First-principles data

Calculations on P-1 In4Sn3O12(001) on Pnma SrH2(100) with r2SCAN+rVV10 yield a W_sep of 1.50 J/m², a shortest nearest-neighbor distance across the interface of 1.75 Å and a potential step due to the interface dipole of 0.41 eV. With r2SCAN+rVV10, we obtain for the CuPd (110)–C-ended W₂C (110) (ζ-Fe2N structure) interface a W_sep of 3.25 J/m², a metal–substrate work of adhesion Wa (not exceeding 2σ_metal) of 3.25 J/m², an equilibrium contact angle of 48 degrees and a separation between the metal and substrate slabs of 1.74 Å. With r2SCAN+rVV10, we obtain for a cubic YPtSb (110)/tetragonal MnF₂ (100) stack a W_sep of 0.98 J/m², a shortest nearest-neighbor distance across the interface of 2.26 Å and a potential step due to the interface dipole of -1.20 eV. Calculations on a hexagonal CdS (101̄0)/tetragonal Y₂Ge₂O₇ (100) stack with r2SCAN+rVV10 yield a W_sep of 0.97 J/m², a shortest nearest-neighbor distance across the interface of 2.24 Å and a potential step due to the interface dipole of -0.49 eV. Calculations on an orthorhombic TlI (111)/tetragonal BaTiO₃ (110) stack with r2SCAN+rVV10 yield a W_sep of 0.63 J/m², a shortest nearest-neighbor distance across the interface of 2.71 Å and a potential step due to the interface dipole of 0.15 eV. With r2SCAN+rVV10, we obtain for a tetragonal Y₂BiO₂ (101)/tetragonal CuBSe₂ (110) stack (remark: this method failed a lab check: work of separation) a W_sep of 0.53 J/m². Calculations on a trigonal TiS₂ (0001)/tetragonal AlInAs₂ (112) [zincblende (110)] stack with r2SCAN+rVV10 yield a W_sep of 0.33 J/m², a shortest nearest-neighbor distance across the interface of 2.31 Å and a potential step due to the interface dipole of 1.30 eV. With r2SCAN+rVV10, we obtain for a trigonal Ta₂C (011̄1)/cubic La₂O₃ (110) stack (remark: this method failed a lab check: work of separation) a W_sep of 1.59 J/m². Calculations on a cubic MgO (100)/hexagonal InN (112̄0) stack with r2SCAN+rVV10 yield a W_sep of 0.86 J/m², a distance between the closest film and substrate atoms of 2.25 Å and an interface dipole barrier of -0.59 eV. With r2SCAN+rVV10, we obtain for an orthorhombic NiB (010)/trigonal B₂O₃ (011̄1) stack (remark: this method failed a lab check: work of separation) a W_sep of 0.36 J/m². Calculations on a cubic Cr (100)/tetragonal Ba₂CaWO₆ (001) stack with r2SCAN+rVV10 (remark: this method failed a lab check: work of separation) yield a W_sep of 2.60 J/m². With r2SCAN+rVV10, we obtain for Fd-3m YRh2(100) on Immm LiC(011) (remark: this method failed a lab check: work of separation) a W_sep of 1.87 J/m².